| formula | symmetry | case | functional | result |
|---|---|---|---|---|
| Sc$_2$ZnGeO$_5$ | P3m1, No. 156 | - | r2SCAN+rVV10 | cell parameter a 3.197 Å; lattice parameter c 12.28 Å; mass per unit volume 4.706 g cm⁻³; average nearest-neighbor distance ⟨d$_{NN}$⟩ 2.130 Å |
| Fe$_4$PtNi | Cmmm, No. 65 | -0.8% (001) biaxial strain | GGA-PBEsol | cell parameter a 3.523 Å; b-axis length 11.14 Å; lattice parameter c 3.613 Å; mass per unit volume 11.17 g cm⁻³; average nearest-neighbor distance ⟨d$_{NN}$⟩ 2.523 Å; distance from nickel to the closest atom in its first coordination shell 2.523 Å |
| Zn3S2Se | P-4m2 | - | HSE | cell parameter a 3.887 Å; lattice parameter c 16.48 Å; mass per unit volume 4.525 g cm⁻³; average nearest-neighbor distance ⟨d$_{NN}$⟩ 2.373 Å |
| NbPt$_2$SSe$_5$ | P3m1, No. 156 | at 1 gigapascals | r2SCAN+D3(BJ) | cell parameter a 3.610 Å; lattice parameter c 16.61 Å; mass per unit volume 8.062 g cm⁻³; average nearest-neighbor distance ⟨d$_{NN}$⟩ 2.513 Å; distance from sulfur to the closest atom in its first coordination shell 2.410 Å; first-shell S bond distance (max.) 2.410 Å |
| Cu$_2$TiSe$_2$Te | Imm2, No. 44 | -1.5% (001) biaxial strain | HSE | cell parameter a 4.039 Å; b-axis length 11.63 Å; lattice parameter c 5.992 Å; mass per unit volume 5.434 g cm⁻³; average nearest-neighbor distance ⟨d$_{NN}$⟩ 2.423 Å; distance from copper to the closest atom in its first coordination shell 2.424 Å |
| SnSi2 | Imma | - | GGA-PBEsol | cell parameter a 3.579 Å; b-axis length 5.381 Å; lattice parameter c 12.17 Å; mass per unit volume 4.957 g cm⁻³; average nearest-neighbor distance ⟨d$_{NN}$⟩ 2.564 Å; min. NN distance for Sn 2.724 Å |
| Sr2HfBiO6 | P21/c | - | GGA-PBEsol | cell parameter a 5.839 Å; b-axis length 5.965 Å; lattice parameter c 10.15 Å; mass per unit volume 7.558 g cm⁻³; average nearest-neighbor distance ⟨d$_{NN}$⟩ 2.178 Å; β (conventional cell) 125.0 ° |
| HfPdSb | P-62m, No. 189 | +1% (0001) biaxial strain | r²SCAN | cell parameter a 7.050 Å; lattice parameter c 4.095 Å; mass per unit volume 11.50 g cm⁻³; average nearest-neighbor distance ⟨d$_{NN}$⟩ 2.735 Å; distance from antimony to the closest atom in its first coordination shell 2.638 Å; first-shell Sb bond distance (max.) 2.956 Å |